DFT results

1. tantalum boride (Ta<sub>3</sub>B<sub>2</sub>) in P4/mbm, uniaxial strain ε = +0.5% along [100]: r2SCAN+rVV10 electronic density of states near the Fermi level (within about 0.2 eV) 0.240 states/eV per atom
2. manganese ditelluride (MnTe<sub>2</sub>) in Cmce, +1.6% biaxial strain in (001), no Poisson relaxation: r2SCAN+rVV10 electronic density of states near the Fermi level (within about 0.2 eV) 0.428 states/eV per atom, spin polarization P close to the Fermi level 65.90 %, maximum local spin moment 3.713 Bohr magnetons, energy difference ΔE with respect to the unstrained lattice 3.840 meV atom⁻¹, mean in-plane stress σ<sub>∥</sub> (positive = tensile) 1.450 GPa; vs experiment: unstrained MnTe2 (pyrite, Pa-3): ordered moment = 5 μB (for Mn)
3. yttrium rhodium phosphide (YRh<sub>2</sub>P<sub>2</sub>) in P4/nmm, uniaxial strain ε = +1% along [001]: DFT (PBEsol) electronic density of states near the Fermi level (within about 0.2 eV) 0.472 states/eV per atom, energy difference ΔE with respect to the unstrained lattice 0.661 meV atom⁻¹, uniaxial stress (tension positive) 1.586 GPa
4. BaIrSiO<sub>6</sub> in P312: revTPSS electronic density of states near the Fermi level (within about 0.2 eV) 0.424 states/eV per atom, spin polarization P close to the Fermi level 30.15 %, maximum local spin moment 1.261 Bohr magnetons
5. lanthanum cobalt copper oxide (La<sub>2</sub>CoCuO<sub>6</sub>) in R-3: r2SCAN meta-GGA (remark: doubtful) electronic density of states near the Fermi level (within about 0.2 eV) 0.492 states/eV per atom, spin polarization P close to the Fermi level -50.14 %
6. intermetallic Nb<sub>6</sub>FeBi<sub>2</sub> in P-62m, -4.5% biaxial strain in (11-20), no Poisson relaxation: r2SCAN meta-GGA electronic density of states near the Fermi level (within about 0.2 eV) 0.626 states/eV per atom, energy difference ΔE with respect to the unstrained lattice 92.52 meV atom⁻¹, mean in-plane stress σ<sub>∥</sub> (positive = tensile) -19.63 GPa
7. intermetallic NbPtIn in P-62m: DFT (PBEsol) electronic density of states near the Fermi level (within about 0.2 eV) 0.789 states/eV per atom
8. intermetallic LaPtPd<sub>2</sub>Ga<sub>2</sub> in Cmmm, -3.6% biaxial strain in (010), no Poisson relaxation: DFT (PBEsol) electronic density of states near the Fermi level (within about 0.2 eV) 0.446 states/eV per atom, energy difference ΔE with respect to the unstrained lattice 55.80 meV atom⁻¹, mean in-plane stress σ<sub>∥</sub> (positive = tensile) -15.16 GPa
9. BaPtZn3 in Pm-3m: WC electronic density of states near the Fermi level (within about 0.2 eV) 0.488 states/eV per atom
10. Ga<sub>2</sub>Al<sub>2</sub>N<sub>3</sub>Sb in Cm: DFT-LDA electronic density of states near the Fermi level (within about 0.2 eV) 0.175 states/eV per atom
11. intermetallic AgZn<sub>5</sub> in Cmmm, uniaxial strain ε = -0.75% along [010]: DFT (PBEsol) electronic density of states near the Fermi level (within about 0.2 eV) 0.293 states/eV per atom, energy difference ΔE with respect to the unstrained lattice 0.280 meV atom⁻¹, uniaxial stress (tension positive) -0.706 GPa
12. In<sub>2</sub>BSbAs<sub>2</sub> in Imm2, uniaxial strain ε = +1% along [100]: mBEEF electronic density of states near the Fermi level (within about 0.2 eV) 0.089 states/eV per atom